Computed values

PBEsol gives SrBaTiVO6 (F-43m) (on the lattice of SrBaZrVO6) a net magnetization of 0.1 Bohr magnetons per atom.
PBEsol gives ilmenite-type ZnSnO3 (ε_[0001] = -2%, uniaxial) a conduction-band effective mass of 0.19 m₀.